rhombohedral RbPbCl$_{3}$ (R$\bar{3}$c), on the lattice of RbPbBr3 | PBEsol | m$_{e}$* 0.46 m_0
monoclinic NbPt (P2/m) | mBEEF | atomic volume 15.7 Å³ per atom